Y12SiGeTe6Se4 (C2/m) was studied in LDA (remark: doubtful: it includes the strain energy of another functional's geometry), where its energy relative to the composition-weighted average of Y6SiTe3Se2 and Y6GeTe3Se2 in their C2/m forms equals 0.035 meV/atom.